Simulation summary

compound; case; functional; remark; BE(F 1s) relative to E_vac of the surface prior to adsorption (single-line experimental calibration) [eV]
fluorinated m-HfO2(-111) slab with 18.3 F atoms per nm² of surface; F atom (bonded to W, and to Hf of the surface) of intact adsorbed WF6, at a coverage of 0.76/nm²; PBEsol ΔSCF on r2SCAN+rVV10 geometries; "its lab check passed, but had no case like this; the surface is metastable, as it has a lower form; a bond of the surface opens"; 693.26